DFT results

| Compound | Symmetry | Theory | Remark | Result |
|---|---|---|---|---|
| Br2CdCu2I2 | P2, #3 | hybrid DFT (HSE06) | - | calculated Eg^dir 2.35 eV; calculated energy gap including spin-orbit interaction 2.21 eV; calculated lowest direct bandgap including spin-orbit interaction 2.21 eV |
| KInBr4 | Pnna | hybrid DFT (HSE06) | - | calculated Eg^dir 4.10 eV; calculated energy gap including spin-orbit interaction 3.93 eV; calculated lowest direct bandgap including spin-orbit interaction 3.93 eV |
| BaSr2(BO3)2 | C2/m | hybrid DFT (HSE06) | - | calculated Eg^dir 4.68 eV; calculated energy gap including spin-orbit interaction 4.69 eV |
| CuF5Rb3 | P4/mbm, #127 | hybrid DFT (HSE06) | - | calculated Eg^dir 5.25 eV |
| Ca4Sb2Te | I-42d | hybrid DFT (HSE06) | - | calculated Eg^dir 2.08 eV; calculated energy gap including spin-orbit interaction 1.66 eV; calculated lowest direct bandgap including spin-orbit interaction 1.87 eV |
| Br4GdNa | P-1, #2 | hybrid DFT (HSE06) | - | calculated Eg^dir 4.61 eV |
| Cs3F6Tm | P-1, #2 | hybrid DFT (HSE06) | 4f levels left out | calculated Eg^dir 8.31 eV |
| InO3Tl3 | P21/m, #11 | hybrid DFT (HSE06) | - | calculated Eg^dir 1.96 eV; calculated energy gap including spin-orbit interaction 1.34 eV; calculated lowest direct bandgap including spin-orbit interaction 1.86 eV |
| MoO6Ta2 | P42/mnm, #136 | hybrid DFT (HSE06) | - | calculated Eg^dir 1.25 eV |
| Ba2Bi2Sr | Cmc21, #36 | r²SCAN+rVV10 | - | calculated Eg^dir 1.10 eV; calculated energy gap including spin-orbit interaction 0.74 eV |
| Ba2CrHO3 | Immm, #71 | DFT (r2SCAN) | - | calculated Eg^dir 0.83 eV |
| CeCl2RbTe | Cmcm, #63 | hybrid DFT (HSE06) | - | calculated Eg^dir 1.93 eV |